Computed values

At the r2SCAN level, a neutral vacancy on the P sublattice (V<sub>P</sub>) (site 2 of 6) in ordered Ga<sub>0.5</sub>Al<sub>0.5</sub>P (space group Cm) (periodic cell with 36 atoms) shows a mean outward shift of the defect site's first shell of neighbours of -0.128 Å and a largest shift of a host atom of 0.315 Å.
According to PBE, the (111) facet of cuprite (copper(I) oxide) (film 10.0 angstroms in thickness) has a surface energy of 0.74 J/m2.
According to rev-vdW-DF2, a sheet of CdI2-type MgI2 (space group P-3m1) (1 layer) (remark: doubtful: it includes the strain energy of another functional's geometry) has a formation energy of -1.32 eV/atom.
At the PBE level, the (10-10) Hf2 N3 Nb1 surface (space group P-3m1) (film 11.0 angstroms in thickness) shows a surface energy of 2.35 J/m2.
At the PBEsol level, a neutral La antisite on the Y site (La<sub>Y</sub>) in Al2 La1 O6 Y1 (space group R32) (40-atom supercell, elemental reference states) (remark: doubtful: it includes the strain energy of another functional's geometry) shows a formation energy of -0.16 eV.
According to PBEsol, a (110)-oriented film of lithium iodide (LiI) (thickness ~10 Å, Ag replacing the outermost Li atoms) has an ionization energy of 5.88 eV.
According to BLYP, a substitutional Mn impurity at the Mg site (Mn<sub>Mg</sub>) in Au1 Mg1 Na4 (space group I422) (substituted fraction x = 1/4) has a density of states within about 0.4 eV of the Fermi level of 0.431 states/eV per atom, a spin polarisation near the Fermi level of -13.73 %, a net spin moment of the cell of 4.127 μB and a largest spin moment on one atom of 4.200 μB.
According to LDA, a freestanding sheet of niobium disulfide (NbS<sub>2</sub>) has a calculated band gap of 0.00 eV.